* Ba2MgTi3O9 in P4/mmm: r2SCAN+rVV10 net moment 0.0 μB per atom
* Zr<sub>2</sub>PtAl<sub>3</sub> in R-3m, #166: r²SCAN net moment 0.0 μB per atom
* Ce<sub>4</sub>OsGa in C2/c, #15: r2SCAN+rVV10 (remark: the magnetic order is undecided) net moment 0.3 μB per atom
* KWN<sub>2</sub> in I-42d, #122: r2SCAN+rVV10 net moment 0.0 μB per atom
* MgZrN<sub>2</sub> in P6<sub>3</sub>/mmc, #194: r²SCAN net moment 0.0 μB per atom
* ordoñezite (zinc antimonate): HSE net moment 0.0 μB per atom
* CsNdZnTe3 in Cmcm: r2SCAN+rVV10 (remark: 4f moments left out) net moment 0.0 μB per atom
* TiAuAl<sub>2</sub> in P4/mmm, #123: r²SCAN net moment 0.0 μB per atom
* Nb6OsPt in Pm-3: r²SCAN net moment 0.0 μB per atom
* Cu<sub>3</sub>PSe<sub>2</sub>S<sub>2</sub> in Pmn2<sub>1</sub>, #31: r2SCANh net moment 0.0 μB per atom
* clinopyroxene NaTiSi<sub>2</sub>O<sub>6</sub>: r²SCAN (remark: the magnetic order is undecided) net moment 0.1 μB per atom
* Al3O3N in R-3m: r²SCAN net moment 0.0 μB per atom
* Sr2Pd2Sb in C2/c: r2SCAN+rVV10 net moment 0.0 μB per atom
* AuTi<sub>5</sub>N<sub>4</sub> in P6<sub>3</sub>/mmc, #194: GGA-PBEsol net moment 0.0 μB per atom
* Na<sub>2</sub>BaGeO<sub>4</sub> in P2<sub>1</sub>3, #198: HSE net moment 0.0 μB per atom
* Mo2AlC MAX phase in P63/mmc: r²SCAN net moment 0.0 μB per atom
* Sr<sub>2</sub>DyRuO<sub>6</sub> in C2/m, #12: r2SCAN+rVV10 (remark: 4f moments left out) net moment 0.0 μB per atom
* Zr<sub>3</sub>AlO in Cmcm, #63: r²SCAN net moment 0.0 μB per atom
* YBiRu2O7 in Imma: r²SCAN net moment 0.0 μB per atom
* sodium tantalate (NaTaO<sub>3</sub>) in Cmcm, #63: r2SCAN+rVV10 net moment 0.0 μB per atom
* Rb<sub>2</sub>MgSnTe<sub>4</sub> in I-42m, #121: r²SCAN net moment 0.0 μB per atom
* Bi<sub>2</sub>CoFeO<sub>6</sub> in P4mm, #99: r²SCAN net moment 0.0 μB per atom
* Ge<sub>2</sub>Te<sub>2</sub>Se in Fdd2, #43: r2SCAN+rVV10 net moment 0.0 μB per atom
* CdGaSbTe in R3m, #160: r2SCAN+rVV10 net moment 0.0 μB per atom